Task: estimate the RPBE result for Cu substituting for Ni at the coincidence interface of NiAl(110) with Si-terminated 3C-SiC(111) (Γ = 1/1.16 atoms/nm², 10:14 interface supercell, twisted by 10.9°, SiC lattice strained 1.4% and -0.6%) (remark: the same calculation in r2SCAN missed its lab check; an idealized interface, with no sites tried inside the SiC; includes a transfer of charge that parted faces wouldn't have).
Answer: Rice-Wang ΔW_sep per solute, solute retained on the cleaved SiC surface (< 0 embrittling) 0.63 eV

Task: estimate the rev-vdW-DF2 result for Cu(CH3CH(CH3)NC(CH2)NCH(CH3)CH3) adsorbed on Al/Cu-terminated η2-CuAl(001) (axes b < c < a) (remark: this method missed its lab check).
Answer: formation energy relative to Cu(s), CH4(g), NH3(g) and H2(g) 5.64 eV

Q: What does DD-r²SCAN give for a pair made of a Mg-on-Al substitution and a Si-on-Al substitution in rhombohedral LaAlO3 (#167) (most favourable atomic arrangement for each defect charge) (remark: rough, as the host's stress is far from linear; not checked against measurements)?
A: The relaxation volume in charge state +1 with the Fermi level at the valence band maximum is 2.8 Å³ and the relaxation volume (charge state +1, electron reservoir at the CBM) is 1.5 Å³.

Q: What does r²SCAN+rVV10 on rev-vdW-DF2 geometries give for an ordered monolayer of the thiol C18H38S (R-SH → RS* + ½ H2, R = octadecyl) on bare Ni(111) (5.5 molecules per nm², 2 per cell) (remark: not checked against measurements)?
A: The monolayer formation energy per molecule from the uncoated substrate and the vapor (negative values favorable) is -3.26 eV and the Φ_bare is 5.01 eV.

Task: estimate the r²SCAN result for the V_Ru–B complex in RuO2 (#136) (remark: not checked against measurements; run without spin, though r2SCAN would give the crystal moments).
Answer: log10 of the vacancy concentration per host atom required to trap 50% of the B at 100 °C -39.3, log10 of the vacancy concentration per host atom required to trap 50% of the B at 400 °C -22.1 and log10 of the vacancy concentration per host atom required to trap 50% of the B at 800 °C -14.1

Q: What does HSE give for a pair made of a Cl-on-O substitution and a N-on-O substitution in β-Ga2O3 (#12) (charge +1, spin 1/2, on the O site with 3 Ga at a mean 1.91 Å and the O site with 3 Ga at a mean 1.87 Å, about C1 symmetry, nucleus: Ga with 3 O at 1.83 to 1.86 Å and 1 N at 1.90 Å, 1.9 Å from the atom with the most spin)?
A: The e²qQ/h for ⁶⁹Ga is 13.8 MHz, the asymmetry of the EFG tensor is 0.26, the N↑ − N↓ in the atom's Voronoi cell is -0.002 electrons, the atomic s spin population ρs (PAW sphere) is -0.007 electrons, the p-orbital spin population in the atom's PAW sphere is -0.010 electrons and the d-orbital spin population in the atom's PAW sphere is 0.009 electrons.

Q: What does r²SCAN + Kubo-Greenwood on PBEsol geometries give for nitrogen atoms inserted at random interstitial positions in CoSi (#198) (12.0 per 100 host sites, ferromagnetic initial configuration, static lattice, directionally averaged) (remark: not checked against measurements; unreliable and perhaps mostly an artifact, as the method gives even the perfect crystal a sizable resistivity; the host has few or slow carriers, so it may be off severalfold; some moments ended antiparallel, which may not be the lowest order; not fully relaxed; this functional tends to overestimate metals' moments)?
A: The residual electrical resistivity of the up-spin subband alone (initial moments taken as spin up) is 720 micro-ohm cm and the residual electrical resistivity of the down-spin subband alone (initial moments taken as spin up) is 1200 micro-ohm cm.

Q: What does r²SCAN give for an O atom (bonded to 3 Ga; 3.76 Å from the defect) at interstitial H (charge +1; as a hydroxyl; nearest metals Ga at 2.4 Å, Ga at 2.4 Å, Ga at 2.8 Å, Zn at 2.9 Å and Ga at 3.0 Å) in a-Ga-Zn-O (cation ratio Ga:Zn = 5:1) (remark: such values missed their lab check; a learned potential made the glass)?
A: The ¹⁷O quadrupole coupling C_Q (eQV_zz/h) is 5.32 MHz and the asymmetry ηQ of the quadrupole coupling tensor is 0.30.

Task: estimate the HSE result for a pair made of a Lu-on-Hf substitution and an Y-on-Hf substitution in m-HfO2 (charge -1, spin 1/2, about C1 symmetry, nucleus: O with 2 Hf at 1.99 to 2.11 Å and 1 Y at 2.17 Å, 2.92 Å from the atom with the most spin) (remark: this charge is never the stable one).
Answer: ¹⁷O principal hyperfine coupling constant (smallest in magnitude) -0.77 MHz, ¹⁷O principal hyperfine coupling constant (middle by magnitude) -1.07 MHz, ¹⁷O principal hyperfine coupling constant (largest in magnitude) -14.6 MHz and A_iso^core(¹⁷O) 3.68 MHz

Task: estimate the ωB97M-V/SMD//B3LYP-D4 result for the first intermediate of Si-N bond cleavage by HF2⁻ in the silicon nitride cluster model SiF3-NHSiH3 in aqueous solution (6 further explicit waters, etchant at 1 mol/L, associative path; at this point: adduct).
Answer: Si(central)–N(leaving) Wiberg index 0.76, central Si atomic charge (IAO) 1.98 e, IAO charge on the leaving N -1.19 e and Wiberg bond order (WBO) of the new silicon–oxygen bond 0.56

Q: What does r²SCAN with a full core hole give for an O atom (neighbours Ga at 1.82 Å (which has 4 O), Ga at 1.91 Å (4 O), Ga at 1.92 Å (4 O); 1.84 Å from the defect) at an O vacancy (charge +2; the missing O was bonded to 1 In and 2 Ga; nearest metals Ga at 1.9 Å, Ga at 2.2 Å, In at 2.7 Å, Ga at 3.2 Å and Zn at 3.5 Å) in amorphous InGaZnO4 of low density (5.24 g/cm³) (1 eV broadening, energy scale calibrated to ZnO's measured peak) (remark: such values missed their lab check; a learned potential made the glass)?
A: The onset energy of the oxygen K-edge NEXAFS spectrum at the 0.25 Mb level is 532.38 eV, the O K-edge XAS centroid (528–548 eV) is 539.06 eV, the O K-edge XANES peak energy (peak 1 of 4) is 533.6 eV, the photon energy of O K-edge absorption peak 2 of 4 is 535.3 eV, the O K-edge XAS peak energy E_peak (3rd of 4) is 538.8 eV and the oxygen K-edge absorption peak energy (4th of 4 peaks) is 541.9 eV.

Task: estimate the harmonic transition-state theory on RPBE//rev-vdW-DF2 result for the surface reaction AlCl3* → AlCl2* + Cl* over NiAl(110) (Al/Ni termination) at an iPr-amd coverage of 1.2 per nm² (1.64 nm² cell, iPr-amd: N,N'-diisopropylacetamidinate) (remark: the barrier may be too high, as the path starts above the reactants' lowest state; may be too fast, as any rise to the separated fragments isn't counted).
Answer: log10 of the reactive uptake coefficient at 300 °C, excluding site blocking by the layer -8.6

Q: What does rev-vdW-DF2 give for a 4-atom Bi nanocluster on a bare rutile TiO2(110) support (adsorbed without reacting with the surface) (remark: the same calculation in r2SCAN+rVV10 missed its lab check; depends on the slab's thickness)?
A: The energy difference between heaped or upright and flat-lying structures (former minus latter) is -0.77 eV.

Task: estimate the r²SCAN on HSE06 geometries result for N on P's site next to O on P's site in zinc-blende InP (F-43m) (charge 0, spin 1/2, about Cs symmetry, nucleus: In with 1 N at 2.23 Å and 3 P at 2.58 to 2.59 Å, 3.72 Å from the atom with the most spin).
Answer: N↑ − N↓ in the atom's Voronoi cell 0.017 electrons

Task: estimate the r²SCAN result for MgAl2O4 (Fd-3m) (spinel structure, in tension along [100], other stresses relaxed) (remark: past the first instability in r2SCAN).
Answer: transverse strain perpendicular to the loading direction and to [010] at 17.5% tensile strain -4.4 %, transverse strain perpendicular to the loading direction and to [010] at 20% tensile strain -4.7 %, transverse strain perpendicular to the loading direction and to [010] at 22.5% tensile strain -5.0 %, transverse strain perpendicular to the loading direction and to [010] at 25% tensile strain -5.2 % and transverse strain perpendicular to the loading direction and to [010] at 27.5% tensile strain -5.4 %

Task: estimate the r²SCAN ΔSCF result for an O atom (neighbours Zn at 1.97 Å (which has 4 O), In at 2.08 Å (4 O), In at 2.16 Å (5 O), In at 2.55 Å (6 O); 3.02 Å from the defect) at interstitial H (charge -1; as H on metal; nearest metals Zn at 1.7 Å, In at 2.0 Å, Zn at 2.7 Å, In at 2.8 Å and Zn at 2.9 Å) in a-In-Zn-O (cation ratio In:Zn = 1:2) (remark: not checked against measurements; a learned potential made the glass; usually not the lowest form at this charge; includes a lasting rearrangement of the glass; without the cell's charged background, about 0.2 eV higher per unit of positive charge).
Answer: O 1s binding energy relative to the average for oxygen in the defect-free film 0.46 eV